DFT results

B6PBi3Sb2 [P3m1] | PET-OMat-S (machine-learned potential) | V/N 18.6 A^3/atom
rhombohedral ordered GeSe0.6Te0.4 [R-3m, No. 166] | MACE-MPA-0 (machine-learned potential) | V/N 24.3 A^3/atom
C [C2/m], -1% uniaxial strain along [100] | SCC-DFTB (tight binding) | electron effective mass 0.84 mₑ [lab value: unstrained C (diamond, Fd-3m): electron mass 0.386 m_e (single crystal, conductivity, time-resolved cyclotron resonance)]
monoclinic HfSn2TiS8 [C2/m, No. 12] | DFT (PBEsol) | heat of formation -0.88 eV/atom
monoclinic Re3S3SeTe2 [Cm, No. 8] | TM | magnetic moment 0.11 μ_B/atom
gamma-TiAl | HSE06 hybrid DFT | single-crystal elastic constant C13 81.76 GPa | single-crystal elastic constant C33 192.4 GPa | single-crystal elastic constant C44 124.9 GPa | Hill-averaged Poisson ratio 0.220 | polycrystalline P-wave velocity 7.774 km s⁻¹ | transverse sound velocity vt of the polycrystalline aggregate 4.658 km s⁻¹ [lab value: TiAl (γ, P4/mmm): Poisson's ratio 0.238]
orthorhombic Mn3AlB4 [Pmmm, No. 47], (001)-plane biaxial strain: +2% | TM | theoretical E_gap 0.00 eV
Cs2MnF2Br4 [I4/mmm] | r2SCAN meta-GGA | heat of formation -2.00 eV/atom